Computed values

When an F atom (in F5Mo; bonded to Mo, and to Ru of the surface; F-Mo 2.11 Å, F-surface Ru 2.16 Å; one of 2 alike) of the adsorbed product of the step MoF6 → MoF5* + F* on Ru(0001) (clean surface) (areal coverage of 0.99 per square nanometer) is calculated with PBEsol ΔSCF on r²SCAN+rVV10 geometries (remark: its lab check passed, but had no case like this; the product may have lower forms), the fluorine 1s electron binding energy below the Fermi level after calibration against a single experimental peak is 683.45 eV.

When a self-trapped hole center in the peroxide configuration (q = +2) in amorphous In-Ga-Zn oxide (3:1:2 cation ratio) is calculated with DD-PBE0 (remark: a learned potential made the glass; not checked against measurements, and a related check on crystals missed), the standard deviation among valence-band-edge sites of the +2/0 charge-state transition level is 0.15 eV and the std. dev. over VBM sites of the (+2/0) CTL above the VBM is 0.11 eV.

We ran rev-vdW-DF2 on adsorbed NH₂ on the (111) surface of rhodium (simulation cell of 1.01 nm² in the surface plane) and found that its Φ at 1.0 adsorbates per nm² is 4.94 eV, its average Bader charge per adsorbate at a coverage of 1.0 nm⁻² is -0.22 e, its Φ at 4.0 adsorbates per nm² is 3.71 eV, its average Bader charge per adsorbate at a coverage of 4.0 nm⁻² is -0.26 e, its Φ at 6.0 adsorbates per nm² is 3.21 eV and its average Bader charge per adsorbate at a coverage of 6.0 nm⁻² is -0.30 e.

We ran r²SCAN+rVV10//rev-vdW-DF2 on the reaction Al(CH3)2BrCl* → Al(CH3)BrCl* + CH3* on Al-terminated Al3Ti(110) (remark: the same calculation in rev-vdW-DF2 missed its lab check) and found that its activation barrier relative to the adsorbed reactant is 0.91 eV.

When an O atom (neighbours Ga at 1.79 Å (which has 4 O), Zn at 1.93 Å (4 O), Zn at 1.98 Å (5 O); 2.39 Å from the defect) at interstitial H (charge 0; as H on metal; nearest metals Zn at 1.7 Å, Ga at 1.9 Å, Ga at 2.6 Å, Zn at 2.8 Å and Ga at 3.4 Å) in amorphous Ga-Zn mixed oxide with a molar Ga-to-Zn ratio of 2:1 is calculated with r2SCAN meta-GGA (remark: a learned potential made the glass; the structure isn't a minimum in HSE06; this form is never the stable one in HSE06), the ¹⁷O isotropic hyperfine coupling constant is -35.9 MHz, the principal ¹⁷O hyperfine coupling constant of smallest magnitude is -22.9 MHz, the ¹⁷O hyperfine tensor eigenvalue of second-largest magnitude is -23.0 MHz and the principal ¹⁷O hyperfine coupling constant of largest magnitude is -61.8 MHz.

When the 16 O atoms (those within 4 Å of the defect) at an O vacancy holding one H (charge +1; as H on metal; the missing O was bonded to 2 In and 1 Ga; nearest metals Ga at 1.9 Å, In at 2.4 Å, In at 2.9 Å, Zn at 3.3 Å and Zn at 4.0 Å) in a-InGaZnO₄ (low density, 4.75 g/cc) is calculated with r2SCAN meta-GGA (remark: not checked against measurements; a learned potential made the glass; without the cell's charged background, about 0.2 eV higher per unit of positive charge), the average initial-state O 1s BE shift vs. the same atoms in the defect-free cell is 0.14 eV.

When the reaction CH2C(O)CHNCH2O* → CH2C(O)CHNCHO* + H* on Cu(111) is calculated with RPBE//rev-vdW-DF2, the activation barrier relative to the adsorbed reactant is 1.21 eV.

When the reaction [C8H17O3P]H* + MoCl5 → [C8H17O3P]MoCl4* + HCl at a full inhibitor layer of octylphosphonic acid (bound by OctPO3H2 + NH2* → PC8H18O3* + NH3; 4.3 per nm²), less one molecule per cell, on amorphous Si₃N₄ surface with 4.3 NH₂ nm⁻² and 4.3 NH nm⁻² (1.16 nm² supercell, gas pressure 10 Pa) is calculated with transition-state theory on r²SCAN+rVV10 (remark: not checked against measurements; an unconfirmed saddle; its edge-sharing tetrahedra may be unusually reactive; one patch of a glass that a learned potential made; the reference layer relaxed to a lower form; the slab has a lower form; with estimated vibrations), the Arrhenius activation energy of the surface reaction starting from the adsorbed state at 400 °C is 0.87 eV, the log10 of the forward prefactor in s⁻¹ at 400 °C, with the adsorbed state as the initial state is 11.8, the log10 k_fwd (k_fwd in s⁻¹, adsorbed reactant) at 400 °C is 5.3 and the log10 of the reaction probability at 400 °C is -8.6.

When an O atom (bonded to 2 Ga and 2 Zn; 2.78 Å from the defect) at an O vacancy holding two H (charge +2; as one H on metal and a hydroxyl; the missing O was bonded to 2 Ga and 1 Zn; nearest metals Ga at 1.8 Å, Ga at 1.9 Å, Zn at 2.3 Å, Zn at 2.7 Å and Zn at 3.6 Å) in amorphous Ga-Zn mixed oxide with a molar Ga-to-Zn ratio of 1:2 is calculated with r2SCAN meta-GGA (remark: such values missed their lab check; a learned potential made the glass), the electric quadrupole coupling constant C_Q of the O-17 nucleus is -3.52 MHz and the asymmetry parameter of the nuclear quadrupole interaction is 0.40.

When the reaction Ru(tmm)(CO)3 → Ru(tmm)(CO)2* + CO (Ru(tmm)(CO)3 = tricarbonyl(trimethylenemethane)ruthenium) at a full inhibitor layer of (tert-butyl)(dimethylamino)dimethylsilane (bound by SiMe2(tBu)(NMe2) + H* → SiC6H15* + C2H7N; 2.1 per nm²) on a-SiO₂ (4.1 OH/nm²) (1.45 nm² supercell, gas pressure 10 Pa) is calculated with transition-state theory on r²SCAN+rVV10 (remark: not checked against measurements; from a constrained structure, not a true saddle; one patch of a glass that a learned potential made; the slab has a lower form; with estimated vibrations), the common logarithm of the net per-site reaction rate in s⁻¹ at 150 °C, competition from other reactions ignored is -20.8, the common logarithm of the net per-site reaction rate in s⁻¹ at 250 °C, competition from other reactions ignored is -17.1 and the common logarithm of the net per-site reaction rate in s⁻¹ at 350 °C, competition from other reactions ignored is -14.6.

When the TaO(OH) + O channel of gas-phase TaO₂(OH) dissociation is calculated with CCSD(T)//ωB97X-D3(BJ) (remark: not checked against measurements), the BDE at 0 K is 6.59 eV.

We ran r2SCAN meta-GGA on an O atom (bonded to 1 In and 2 Ga; to 1 In and 3 Ga without the defect; 3.30 Å from the defect) at interstitial H (charge +1; as a hydroxyl; nearest metals Ga at 2.5 Å, Ga at 2.5 Å, Ga at 2.7 Å, Ga at 2.7 Å and Ga at 2.8 Å) in a-In–Ga–Zn–O with cation ratio In:Ga:Zn = 1:4:1 (remark: not checked against measurements; a learned potential made the glass; without the cell's charged background, about 0.2 eV higher per unit of positive charge; with the core hole its sign may differ) and found that its O 1s binding energy shift without final-state effects, relative to the O average in the defect-free film is 0.67 eV and its initial-state ΔBE(O 1s) vs. the same atom without the defect is 0.01 eV.

We ran ωB97X-D3(BJ) on gaseous RuOI2⁻ (doublet, anion of: diiodooxoruthenium) and found that its Ru Hirshfeld charge is 0.16 e, its O Hirshfeld charge is -0.36 e, its q_Hirshfeld per I atom is -0.40 e, its Hirshfeld atomic spin population of ruthenium is 0.71, its Hirshfeld atomic spin population of oxygen is 0.24 and its unpaired spin population on each iodine from Hirshfeld analysis is 0.02.

When Mn_Al at the (111) CTB in aluminium (space group Fm3̄m, no. 225) is calculated with PBEsol on r²SCAN geometries (remark: not checked against measurements; the reference site may not be converged; this method finds another magnetic state), the segregation energy at the site closest to the fault plane (negative = bound) is 0.026 eV and the ΔE_seg (most favorable site near the fault, negative = segregation favored) is 0.020 eV.

When the vacancy-F pair (V_Ge–Fᵢ) in zinc-blende Si₀.₅Ge₀.₅ (an ordered alloy, charge -2, spin 1/2, about Cs symmetry, nucleus: Si with 1 F at 1.62 Å and 3 Si at 2.33 to 2.34 Å, part of the defect, 4.12 Å from the atom with the most spin) is calculated with DD-PBE0 on HSE06 geometries (remark: the isotropic part lacks core polarization), the ²⁹Si isotropic hf coupling (Axx + Ayy + Azz)/3 is -0.54 MHz and the ²⁹Si dipolar hyperfine coupling T (A∥ = a_iso + 2T) is -0.52 MHz.

When TiO₂ in the rutile structure with Y on 2 of the Ti sites and Cl on 2 of the O sites in 8 formula units (lowest arrangement found, stress-free, space group Imma) is calculated with DFT (PBEsol) (remark: not checked against measurements), the lowest zone-centre optical mode frequency (24-atom cell, LO–TO splitting neglected) is 44 1/cm and the frequency of the highest zone-center optical mode (24 atoms per cell, no LO/TO splitting) is 773 1/cm.